[rev-vdW-DF2] Co(CH2CHCH)(CO)3 adsorbed on Co/Si-terminated CoSi(100) precovered with 3.8 CO per nm², 1.56 nm² cell: smallest bond length between Co of the adsorbate and Si of the surface = 2.23 Å, nearest-neighbor distance from adsorbate Co to surface Co = 2.52 Å, smallest bond length between C of the adsorbate and Co of the surface = 1.85 Å, smallest bond length between C of the adsorbate and Si of the surface = 2.22 Å, maximum Co-C bond length within the adsorbate = 2.05 Å, d_max(C-C) within the adsorbate = 1.42 Å
[rev-vdW-DF2] CoCp(CO) adsorbed on Co/Si-terminated CoSi2(110): smallest bond length between Co of the adsorbate and Si of the surface = 2.29 Å, nearest-neighbor distance from adsorbate Co to surface Co = 2.50 Å, smallest bond length between C of the adsorbate and Co of the surface = 1.82 Å, maximum Co-C bond length within the adsorbate = 2.10 Å, d_max(C-C) within the adsorbate = 1.44 Å, intra-adsorbate C–O bond length = 1.18 Å